Simulation summary

With rev-vdW-DF2, we obtain for Rh_4 on hydroxylated m-HfO$_{2}$(-111) (2.3 terminal and 2.3 bridging OH groups per nm²) (minimum-energy configuration found, non-reacted with the surface) (remark: the same calculation in r2SCAN+rVV10 missed its lab check; rests on an intact structure that is metastable against reacting with the surface) an energy per atom relative to the bulk metal of 2.28 eV, a binding energy per atom against free atoms (positive if bound) of 3.83 eV and an energy to split into adsorbed clusters of 2 and 2 atoms of 2.28 eV.